DFT results

wurtzite GaN [P63mc], Mn on Ga's site next to a vacancy of Ga, charge 0, spin 5/2, about Cs symmetry, nucleus: Ga with 4 N at 1.95 Å, 3.19 Å from the atom with the most spin, mean of 2 alike by PBEsol on HSE06 geometries (remark: may be spin-contaminated; not a gapped ground state in this method; the isotropic part lacks core polarization) => A_iso(⁶⁹Ga) 9.59 MHz, dipolar hyperfine coupling T(⁶⁹Ga) (A∥ = A_iso + 2T) 0.69 MHz